[DD-PBE0 on HSE06 geometries] wurtzite AlN in P63mc, Ni on Al's site, charge -2, spin 1/2, about Cs symmetry, nucleus: Al with 4 N at 1.82 to 1.93 Å, 3.05 Å from the atom with the most spin (remark: the isotropic part lacks core polarization): isotropic ²⁷Al hyperfine coupling a = -2.54 MHz, axial ²⁷Al hyperfine coupling b (A∥ = a + 2b) = 0.80 MHz
[DD-PBE0 on HSE06 geometries] corundum (Al2O3), La–La defect pair (La(Al)–La(Al)), charge -1, spin 1/2, about C1 symmetry, nucleus: Al with 6 O at 1.79 to 2.08 Å, 2.98 Å from the atom with the most spin (remark: the isotropic part lacks core polarization): isotropic ²⁷Al hyperfine coupling a = 19.8 MHz, axial ²⁷Al hyperfine coupling b (A∥ = a + 2b) = 3.42 MHz